Simulation summary

r2SCAN+rVV10 predicts that Bi2In2Te5 (P-3m1) has a ρ_calc of 7.30 g cm⁻³, an energy relative to competing phases of 74 meV/atom, an E_coh per atom of 2.82 eV atom⁻¹ and a DOS at the Fermi level of 0.46 per eV per atom.

r²SCAN gives the (01-12) surface of Ti3ON (R3c) a surface energy of 2.00 J m⁻².

r²SCAN predicts that Cu4ZrSe4 (I-42m) has an average volume per atom of 20.8 Å³/atom.

r²SCAN gives a (011)-oriented surface of CaY2BeO5 (Pnma) a surface energy of 1.17 J m⁻².

r²SCAN predicts that the (210) surface of ZrMnSi (Pnma) has a work function Φ of 4.34 eV.

r²SCAN gives GdZnIn (P63/mmc) an average volume per atom of 22.9 Å³/atom.

r²SCAN predicts that Y3Ni3Ga8 (Cm) has a ρ_calc of 6.91 g cm⁻³, an energy relative to competing phases of 62 meV/atom, an E_coh per atom of 4.10 eV atom⁻¹ and a DOS at the Fermi level of 0.44 per eV per atom.

r²SCAN gives a (221)-oriented surface of Cu3Au-type ZrIr3 a surface energy of 2.83 J m⁻².

HSE06 gives InAlO3 (P63/mmc) a theoretical direct gap Eg^dir of 4.38 eV.

r²SCAN predicts that TiMoN2 (P4/mmm) has a ρ_calc of 7.23 g cm⁻³, an energy relative to competing phases of 195 meV/atom, an E_coh per atom of 6.02 eV atom⁻¹ and a DOS at the Fermi level of 0.47 per eV per atom.

PBEsol+DMFT at 600 K with a fixed double counting gives Fe4Ni3 (P-1) a proportion of states on the magnetic ions at the poorer edge of the DMFT band gap, defined as 0 if the gap is absent or set by a broad band of 0.00 % and a mean persistent Fe moment (DMFT) of 2.03 Bohr magnetons.

r²SCAN gives MgGeTeO6 (P-31c) a modulus of rigidity of 79 GPa and a Young's modulus E of 199 GPa.

r2SCAN+U gives Li4FeSbO6 (C2) a net spin moment of 0.00 μB/atom.

r2SCAN+rVV10 gives the (010) surface of Ag2I3Cl (P-1) a surface energy of 0.19 J m⁻².

r²SCAN predicts that a (101)-oriented surface of BaCaPb (Pnma) has a surface energy of 0.55 J m⁻².

r2SCAN+U predicts that ScTiVO4 (P4122) has a ρ_calc of 4.23 g cm⁻³ and an energy relative to competing phases of 59 meV/atom.

diffusion Monte Carlo on cohesion (with LDA's fixed nodes) predicts that KSbTeO6 (Imma) has a DMC cohesive energy of 3.88 eV atom⁻¹.

r²SCAN predicts that EuVO4 (I41/a) has an average volume per atom of 12.3 Å³/atom.

r²SCAN gives a (001)-oriented surface of orthorhombic calcium zirconate an E_vac − E_VBM of 6.13 eV.

r²SCAN gives ScHfSi2 (P21/m) an enthalpy of formation of -0.84 eV atom⁻¹.

r2SCAN+rVV10 predicts that a (100)-oriented surface of Li4P2O8·4H2O (P21/c) has an E_vac − E_VBM of 6.06 eV.

r²SCAN predicts that a (101)-oriented surface of MnFeGa (Pnma) has a surface energy of 1.74 J m⁻².

r²SCAN gives Ti4CoSb2 (I4/mcm) (remark: the magnetic order is undecided) a net spin moment of 0.00 μB/atom.

r2SCAN+rVV10 predicts that RbCaAs (P4/nmm) has a modulus of rigidity of 12 GPa and a Young's modulus E of 31 GPa.